amorphous indium gallium zinc oxide with an atomic ratio of In:Ga:Zn = 1:3:6, O atom (neighbours Zn at 1.94 Å (which has 4 O), Zn at 1.97 Å (5 O), Zn at 2.02 Å (4 O), In at 2.13 Å (4 O); 3.2 Å from the defect) at an O vacancy (charge +1; the missing O was bonded to 1 In, 1 Ga and 1 Zn; nearest metals In at 2.1 Å, Ga at 2.2 Å, Zn at 2.4 Å, Zn at 3.2 Å and Ga at 3.2 Å) / DFT-r2SCAN (remark: a learned potential made the glass; it may ionize in a larger cell; this form is never the stable one in HSE06) / s-like net spin within the atom's PAW radius 0.005 electrons / p-electron spin moment of the atom within its PAW sphere 0.034 electrons
an isolated pair of neutral B and Sc atoms, lowest electronic state found / scalar-relativistic r2SCAN / gap from the lowest to the next electron configuration found with the atoms 0.1 Å apart 0.20 eV / gap from the lowest to the next electron configuration found with the atoms 0.125 Å apart 0.22 eV / gap from the lowest to the next electron configuration found with the atoms 0.15 Å apart 0.24 eV / gap from the lowest to the next electron configuration found with the atoms 0.2 Å apart 0.07 eV / gap from the lowest to the next electron configuration found with the atoms 0.25 Å apart 0.07 eV / gap from the lowest to the next electron configuration found with the atoms 0.3 Å apart 0.24 eV
pristine Al(111), surface Al atom (bonded to H and 6 Al; 0.4 Å above the adsorbate-free surface's top heavy atom) beside reacted HBr (split into Br (on Al) and H (on Al)), adsorbate coverage of 0.91 per nm² / r2SCAN+rVV10 (remark: other products may be lower) / Al–H bond length 1.61 Å / min. Al-Al bond distance 2.85 Å / maximum bond distance r_max(Al–Al) 2.86 Å
amorphous ternary oxide containing indium and zinc in a mole ratio of 2 to 1, In atom (bonded to 4 O; 3.36 Å from the defect) at interstitial H (charge -1; as H on metal; nearest metals In at 1.9 Å, In at 1.9 Å, In at 3.0 Å, In at 3.1 Å and In at 3.4 Å) / HSE06 on r2SCAN geometries (remark: such values missed their lab check, which had only other elements; a learned potential made the glass; the structure isn't a minimum in HSE06; usually not the lowest form at this charge) / nuclear quadrupole interaction constant C_Q(¹¹⁵In) -245 MHz
amorphous In2O3, O atom (bonded to 4 In; 3.31 Å from the defect) at an O vacancy (charge 0; the missing O was bonded to 4 In; nearest metals In at 1.8 Å, In at 2.0 Å, In at 2.6 Å, In at 3.0 Å and In at 3.7 Å) / HSE06 on r2SCAN geometries (remark: such values missed their lab check; a learned potential made the glass; it may ionize in a larger cell) / ¹⁷O quadrupolar coupling constant C_Q -3.12 MHz
alpha-Al2O3 [R-3c], Ga at the Al position (Ga_Al), most stable configuration of each charge state / HSEsol (remark: the supercell may bias an open shell's anisotropy; not checked against measurements) / dE_f/dε_∥ ((001) biaxial strain, tension positive, charge state +1, EF = E_VBM) -50 meV/% / rate of change of the formation energy with uniaxial-stress tensile strain along [100], q = +1, Fermi energy at the valence band edge, lowest value over orientations -21 meV/% / upper limit over orientations of the formation energy vs. tensile strain slope, uniaxial stress along [100], charge +1, Fermi energy at the valence band edge -16 meV/%
solid Co(C14H24N2)(C5H5) (C14H24N2 has SMILES C(C=NC1CCCCC1)=NC1CCCCC1), molecular crystal, space group P-1, 2 formula units per primitive cell / r2SCAN+rVV10//rev-vdW-DF2 (remark: the same calculation in rev-vdW-DF2 missed its lab check on differences between like compounds; melting and decomposition are ignored) / log10 of the vapor pressure in Pa at 25 °C -6.8 / log10 of the vapor pressure in Pa at 150 °C 0.3 / log10 of the vapor pressure in Pa at 200 °C 2.0 / log10 of the vapor pressure in Pa at 250 °C 3.4 / equilibrium sublimation temperature at p = 1 Torr 476 K
AlN (amorphous), one Ne atom, at the minimum-energy site of one simulation cell, centre 2.26 Å from the closest atom of the guest-free glass, closest contact Ne···N = 2.39 Å / r2SCAN+rVV10 (remark: not checked against measurements; a learned potential made the glass) / E(host + dissolved gas) − E(host) − E(free gas) 1.03 eV / zero-point energy (ZPE) contribution to the energy of solution 0.04 eV
Gd/Nb co-substituted ZrO2 (monoclinic, P21/c) with cation fractions of 12.5% and 12.5%, respectively, zero pressure, one Zr24Gd4Nb4O64 SQS / r2SCAN+rVV10 / CN_eff(Gd) 6.7 / mean bond length of gadolinium atoms 2.279 Å / CN_eff(Zr) 6.7 / mean bond length of zirconium atoms 2.145 Å / CN_eff(Nb) 6.3 / mean bond length of niobium atoms 2.042 Å
gas-phase ion-pair formation e⁻ + Zn(OH)(Me-amd) → Zn(Me-amd)⁺ + OH⁻ + e⁻, Me-amd: N,N'-dimethylacetamidinato / B2GP-PLYP-D3(BJ)//ωB97X-D3(BJ) (remark: not checked against measurements) / 0 K thermochemical threshold energy 9.02 eV
Si(111) with a full monolayer of H in on-top sites, band of the bend of SiH bonded to three Si (18 modes per cell), cell area 1.2 nm² / rev-vdW-DF2 (remark: not checked against measurements) / infrared intensity per cell for polarization perpendicular to the surface 0.0 km/mol
MgO [Fm-3m], Ti at the Mg position (Ti_Mg), q = +2 / DFT-r2SCAN / Ti off-site displacement Δr 0.00 Å
reaction Co(tmeda)Cl* → CoCl* + tmeda* on Co/Si-terminated CoSi(100), tmeda: tetramethylethylenediamine / r2SCAN+rVV10//rev-vdW-DF2 (remark: the same calculation in rev-vdW-DF2 missed its lab check; the energy of spin polarization is rev-vdW-DF2's; the barrier may be far too high, as the path may not begin at the reactant's lowest pose; DFT didn't follow the whole path; the slab's lower magnetic state isn't used) / forward barrier Ea,fwd, referenced to the adsorbed reactant 0.97 eV
O at an interstitial site in amorphous In-Ga oxide (In:Ga = 1:5 at. ratio), at a site where it rests at charge 0 as a peroxide ion, with O bonded to Ga at 1.85 Å, Ga at 2.34 Å, and O bonded to Ga at 1.96 Å, In at 2.18 Å, Fermi level at the conduction band minimum, against ½O2 / DD-PBE0 (remark: a learned potential made the glass; not checked against measurements, and a related check on crystals missed; a single hole may be bound too weakly; one site in one model; includes a lasting rearrangement of the glass) / E^f (q = -1) -0.58 eV
β-Si3N4, Ge at the Si position neighboring a N vacancy (Ge_Si–V_N), N site, CN = 3 (Si), d_avg = 1.73 Å, M = 0 μB (q = +1), 1 μB (q = 0), metastable at q = +1 / DD-r2SCAN (remark: such values missed their lab check) / Eem for electron capture at q = +1 (vertical, if radiative) 2.64 eV / vertical photoionisation energy for electron release from charge state 0 4.86 eV / vertical emission energy for radiative capture of a hole by the defect in charge state 0 2.09 eV / vertical photoionization energy for hole emission from charge state +1 4.31 eV
ZrN [Fm-3m], H at a vacancy trap on the N sublattice / r2SCAN+rVV10 on rescaled r2SCAN geometries (remark: not checked against measurements) / log10 of the vacancy-to-host-atom ratio at which half of the hydrogen is trapped at 100 °C -27.2 / log10 of the vacancy-to-host-atom ratio at which half of the hydrogen is trapped at 400 °C -15.3 / log10 of the vacancy-to-host-atom ratio at which half of the hydrogen is trapped at 800 °C -9.8
wurtzite GaN with Gd on 33.3% of the cation sites, (0001) film at +3% biaxial strain, one quasi-random Ga32Gd16N48 cell / DFT-PBEsol (remark: the same calculation in r2SCAN+rVV10 missed its lab check) / ε∞,⊥ 7.02 / ε∞,∥ 7.05
the gas-phase dissociation Ti(iPr)(OMe)3 → Ti(OMe)3 + iPr / r2SCAN-D4//ωB97X-D3(BJ) (remark: not checked against measurements) / BDE at 0 K 2.09 eV
amorphous SiO2 surface bearing 4.1 OH groups per nm², reaction [C4H11O2Si]* + Ru(tmm)(CO)3 → [C4H11O2Si]Ru(tmm)(CO)2* + CO (Ru(tmm)(CO)3 = tricarbonyl(trimethylenemethane)ruthenium) at a full inhibitor layer of butyltrihydroxysilane (bound by Si(nBu)(OH)3 + H* → SiC4H11O2* + H2O; 2.8 per nm²), 1.45 nm² supercell / r2SCAN+rVV10 (remark: not checked against measurements; an unconfirmed saddle; one patch of a glass that a learned potential made; the slab has a lower form) / apparent activation energy relative to the separated reactants 1.05 eV / surface reaction barrier starting from the adsorbed state 1.73 eV
Nb grown pseudomorphically on Ir(100) / RPBE (remark: the same calculation in r2SCAN+rVV10 missed its lab check on wetting) / incremental formation energy per atom of layer 1 vs. unstrained bulk metal (negative values indicate wetting) -0.45 eV / ΔEf (ML 2) per atom vs. unstrained bulk metal -0.12 eV / ΔEf (ML 3) per atom vs. unstrained bulk metal 0.19 eV / difference in surface energy between the 1 ML-covered and clean substrate, film atoms referenced to the bulk metal -0.96 J m-2 / Eb per atom at 1 ML vs. free atoms (positive = bound) 6.84 eV / energy per film atom to move the first monolayer from on top of the substrate to just below its top layer -0.82 eV
gaseous GeCl2(NMe2)2 / PBE0-D3(BJ) / Ge-Cl bond length (central atom to ligand) 2.156 Å / Ge-N bond length (central atom to ligand) 1.802 Å / IAO atomic charge at the Ge centre 1.17 e / q(Ge) of the central atom from Bader analysis 2.07 e
free-standing slab model of the (110) surface of polar orthorhombic Pmn2_1 HfO2 containing 5 cation layers, orientation given for a 3.4 × 5.1 × 3.8 Å bulk cell, each surface with 2 NH in place of 2 O per 47 Å² / PBEsol on r2SCAN+rVV10 geometries (remark: not checked against measurements) / surface energy (mean of both faces, relative to the crystal and free NH3 and H2O at 0 K) 1.99 J m-2 / excess energy over the bulk monoclinic (P21/c) polymorph and free NH3 and H2O molecules at 0 K 693.5 meV per cation / polymorph energy of the bulk from which the slab was cut, measured from the monoclinic (P21/c) bulk 115.1 meV per cation / ΔE per O → NH substitution vs. the bare slab (NH3 in, H2O out, negative if favorable) 0.946 eV
ruthenium (0001) bearing a complete H adlayer in the fcc positions, C atom (in C3H7O; bonded to 3 H and C; one of 2 alike) of reacted acetone (turned into C3H7O (with H from the slab, on Ru)), adsorbate coverage of 0.99 per nm² / PBEsol ΔSCF on r2SCAN+rVV10 geometries (remark: other products may be lower; the hole is probably overscreened in this small cell) / binding energy of the C 1s photoemission line (zero at the Fermi level, calibrated using one measured line) 284.72 eV
Cl2/C54-TiSi2(001), clean surface, coverage 0.64 per nm², reacted: split into 2 × Cl (on Ti), 1 Cl-Cl bond opened / rev-vdW-DF2 (remark: not checked against measurements; the thin slab distorts; the surface is metastable, as it has a lower form) / reactive chemisorption energy, gas-phase reference (negative = exothermic) -5.71 eV